At the PBEsol (partly with r2SCAN force constants) + T-matrix and Boltzmann transport level, Au replacing C (AuC) in beta-silicon carbide (charge +3, no free-carrier scattering, 1e20 defects/cm³) (remark: the same calculation in r2SCAN missed its lab check on dopants that give free carriers; from a small supercell, whose images affect the defect strongly) shows a mean phonon-defect scattering rate from the mass change alone (2 THz) of 5.9 ns⁻¹, a mean phonon-defect scattering rate from the mass change alone (3 THz) of 100 ns⁻¹, a mean phonon-defect scattering rate from the mass change alone (4 THz) of 820 ns⁻¹, a mean phonon-defect scattering rate from the mass change alone (6 THz) of 110 ns⁻¹, a mean phonon-defect scattering rate from the mass change alone (8 THz) of 65 ns⁻¹ and a mean phonon-defect scattering rate from the mass change alone (12 THz) of 95 ns⁻¹.